{"compound": "PtNi3", "space_group": "P2/m, No. 10", "system": "at 4 GPa", "method": "GGA-PBE", "first-shell Ni bond distance (max.) [Å]": 3.085, "volume change [%]": -1.935}
{"compound": "NiCoPt2", "space_group": "Cmmm, No. 65", "system": "+1% biaxial strain in the (010) plane", "method": "GGA-PBEsol", "first-shell Ni bond distance (max.) [Å]": 2.699, "strain along the (010) plane normal [%]": -1.177}